First-principles data

compound	system	theory	remark	result
protonolysis reaction SiCl2(NH2)2(g) + NH3(g) → SiCl(NH2)3(g) + HCl(g)	-	CCSD(T)//ωB97X-D3(BJ)	the same calculation in ωB97M-V missed its lab check on activation energies; the saddle lies below the separated products	H(TS) − H(separated reactants) at 298 K on the singlet (S = 0) surface 10.6 kJ mol⁻¹
baddeleyite-type HfO2	Ca(Hf)-Li(i) complex, charge -1	r2SCAN	-	Bader charge on a single O atom at 3.0 Å from the defect centre -1.34 e; Bader charge on a single O atom at 3.3 Å from the defect centre -1.35 e; mean QTAIM charge q(Hf) of 2 atoms 3.4 Å from the centre of the defect 2.63 e; Bader charge on a single O atom at 3.7 Å from the defect centre -1.36 e; Bader charge on a single Hf atom at 3.8 Å from the defect centre 2.62 e; Bader charge on a single Hf atom at 4.2 Å from the defect centre 2.63 e